Calculated properties

With DFT (PBEsol), we obtain for Mn6CN2 (space group P-31m) (at 10 GPa) a total magnetic moment per atom of 1.1 μB/atom.
Calculations on MnCo$_{2}$B$_{4}$ (space group Immm) with PET-OMat-S (machine-learned potential) yield a compression modulus of 278 GPa.
Calculations on AgIn$_{2}$AsSe$_{2}$ (space group I-4m2) with r2SCAN meta-GGA yield a formation enthalpy of -0.5 eV atom⁻¹.
With HSE06 hybrid DFT, we obtain for Sr$_{3}$ZnSb$_{2}$O$_{9}$ (space group P-3m1) a unit-cell edge length a of 5.654 Å, a cell length c of 6.975 Å, a ρ of 6.155 g cm⁻³ and a mean nearest-neighbour distance of 2.125 Å.
Calculations on AgBC$_{4}$N$_{4}$ (space group P-43m) with HSE06 hybrid DFT yield a unit-cell edge length a of 5.783 Å, a ρ of 1.913 g cm⁻³, a mean nearest-neighbour distance of 1.306 Å, a minimum first-shell distance around N of 1.151 Å and a longest N–neighbour distance in the first coordination sphere of 1.151 Å. Experimentally, it has a = 5.732 Å (cubic) and a density of 1.964 g/cm³ (cubic, X-ray density).
Calculations on TaPb$_{2}$ (space group Fddd) with DFT (PBEsol) yield a formation enthalpy of 0.3 eV atom⁻¹.
With DFT (PBEsol), we obtain for MgAg$_{5}$P (space group P4/mmm) a formation enthalpy of 0.0 eV atom⁻¹.
Calculations on ordered MnAl$_{0.5}$Ga$_{0.5}$ (space group P4/mmm) with DFT (PBEsol) yield a near-Fermi-level density of states (DOS, window half-width ≈ 0.2 eV) of 0.527 states/eV per atom, a mean carrier speed at the Fermi energy of 4.489 10⁵ m/s, a spin polarization P close to the Fermi level of -32.37 %, a Hill shear modulus of 83.39 GPa, a Hill-averaged Young's modulus of 210.9 GPa and a C11 of 240.6 GPa.